PBEsol run on Mg4Hg2SeTe5 in Cm, no. 8 finished: ΔHf = -0.63 eV atom⁻¹
r2SCAN run on Zr5Mn3 in P4/mmm, no. 123 (remark: doubtful: a missing or small moment may come from starting with too little spin, or none) finished: ΔHf = 0.12 eV atom⁻¹
BLYP run on BaW2O4 in I41/amd, no. 141 (remark: doubtful: it includes the strain energy of another functional's geometry) finished: ΔHf = -1.64 eV atom⁻¹
r2SCAN run on ordered ZnS0.5Se0.5 in Cm, no. 8, ordered Cm structure with 44% unlike-atom pairs finished: ΔHf = -0.90 eV atom⁻¹
SevenNet-l3i5 (machine-learned potential) run on Sb4Ta2O11 in P-1 finished: ΔHf = -1.94 eV atom⁻¹
PBEsol run on Fe2Co5Zn in I4/mmm, no. 139 finished: ΔHf = 0.00 eV atom⁻¹
r2SCAN run on CdCu4O5 in I4/mmm, no. 139 finished: ΔHf = -0.67 eV atom⁻¹
r²SCAN+rVV10 run on TiNbRu2Co2 in Imm2 (remark: doubtful: it includes the strain energy of another functional's geometry) finished: ΔHf = -0.11 eV atom⁻¹
r2SCAN run on Nb4CO2N in P4/mmm, no. 123 finished: ΔHf = -1.25 eV atom⁻¹
optB88-vdW run on KZnBi in P4/nmm, no. 129 finished: ΔHf = -0.31 eV atom⁻¹
PBEsol run on Mn7PdN2 in P4/mmm, no. 123 (remark: not the ground state; doubtful) finished: ΔHf = -0.25 eV atom⁻¹
LDA run on LaNi4In in Cmmm (remark: doubtful: it includes the strain energy of another functional's geometry) finished: ΔHf = -0.31 eV atom⁻¹